Calculated properties

AgCuY$_2$Se$_4$ [Pm, No. 6] was studied in PET-OMat-S (machine-learned potential), where its bulk modulus equals 48 GPa.
Within PBEsol, a N$_\text{O}$ center in In$_2$Ba$_4$O [P2$_1$/m, No. 11] (sublattice concentration 1/4) is found to have a density of states within about 0.4 eV of the Fermi level of 0.801 states/eV per atom.
Within LDA, NbBaAs [P4/nmm, No. 129] is found to have a density of states within about 0.4 eV of the Fermi level of 0.520 states/eV per atom.
a (110)-oriented In$_5$Ag surface [P4/mmm, No. 123] (4.6 Å slab) was studied in rMS-RPBEl, where its density of states within about 0.2 eV of the Fermi level equals 0.553 states/eV per atom.
Within r²SCAN, an Al$_\text{Sn}$ center in Sn$_2$SrCs$_2$S$_4$ [C2/m, No. 12] (sublattice concentration 1/6) is found to have a lattice constant a of 17.72 Å, a lattice constant b of 4.089 Å, a lattice constant c of 8.837 Å, a mean distance from the doped site to its 3 nearest neighbours of 2.293 Å and a change in volume per atom of -2.778 %.
Within WC, Sc substituting for Ti in TiGaF5 [C2/c] (1 in 4) is found to have a calculated widest gap near the Fermi level of 1.766 eV and a calculated gap between filled and empty levels of 0.851 eV.
Zr substituting for Ti in CaTi2O4 [Cmcm] (1 in 12) was studied in r2SCAN+rVV10, where its substitution energy equals 0.02 eV.
a (110)-oriented chalcopyrite SnZnN$_2$ surface (10.0 Å slab) was studied in r²SCAN, where its ionization energy equals 5.52 eV.
Within PBEsol, MgFr$_2$F$_4$ [I4/mmm, No. 139] is found to have a lowest optical phonon at the zone centre (negative if imaginary) of 48.58 cm⁻¹.
Within optPBE-vdW, a (100)-oriented AlNiTi$_2$ surface [I4/mmm, No. 139] (8.2 Å slab) is found to have a work function of 4.26 eV.
Neutral vanadium on the W site in WV$_3$Zr$_2$ [R-3m, No. 166] (24-atom host supercell, chemical potentials taken from the elemental phases) was studied in PBEsol, where its formation energy equals 0.47 eV.
Within RPA@r2SCAN, ZnLi$_3$Ir$_2$Mg$_2$ [C222, No. 21] (remark: doubtful: the cell and its end members may not have kept one structure) is found to have an energy of mixing from MgIrZn2 and MgIrLi2 in the I4/mmm structure of -22.14 meV/atom.